DFT results

PET-OMAD-S (machine-learned potential) gives D022 TaGa<sub>3</sub> (under biaxial strain of +1% in the (001) plane) an energy relative to the unstrained cell of 2.797 meV/atom and a mean in-plane stress, positive in tension of 2.806 GPa.